We ran r²SCAN on a (120)-oriented surface of SrWO4 (strontium tungsten oxide) [P2_1/c] and found that its surface energy σ is 0.46 J/m². When a (211)-oriented surface of Ta2NbRh intermetallic [Fm-3m] is calculated with r²SCAN, the surface energy σ is 2.81 J/m². We ran r2SCAN+rVV10 on a (100)-oriented surface of Zr2Co2SnTe (zirconium cobalt tin telluride) [P-4m2] (non-spin-polarized) (remark: may be polar) and found that its surface energy σ is 2.05 J/m². We ran r²SCAN on the (100) surface of HgCd3In2As2S4 [P1] and found that its surface energy σ is 0.35 J/m². When the (10-13) surface of Ba3Y4O9 [P6322] is calculated with r²SCAN (remark: may be polar), the surface energy σ is 1.05 J/m². When a (101)-oriented surface of BaZnGe3 (barium zinc germanide) [I4mm] is calculated with r²SCAN, the surface energy σ is 0.63 J/m². We ran r2SCAN+rVV10 on Mg2NaK3Si2O8(100) surface [Pca2_1] and found that its surface energy σ is 1.13 J/m². We ran r²SCAN on a (110)-oriented surface of CdTiN2 (cadmium titanium nitride) [Pna2_1] (remark: may be polar) and found that its surface energy σ is 1.66 J/m².